PBEsol predicts that SmRbC2O6 (space group C2/c) has a theoretical energy band gap of 0.00 eV.
r2SCAN gives the (001) facet of MoTi5 (space group P-1) (19.8 Å film) a work function φ of 4.29 eV.
MS1 gives the point defect V_Al^{0} (site 3 of 6) in Al6Cu2NiPt (space group P3m1) (30-atom cell) an electronic DOS in a window of about ±0.4 eV centered on the Fermi energy of 0.230 states/eV per atom.
r2SCAN gives the point defect Cl_O (site 2 of 3) in PbHfSr2O6 (space group P21/c) (1 in 24) a lattice constant a of 5.923 Å, a lattice constant b of 5.993 Å, a length of lattice vector c of 10.20 Å, a ⟨dNN⟩ (dopant site, 2-fold coordination) of 2.539 Å and a change in average atomic volume of 4.082 %.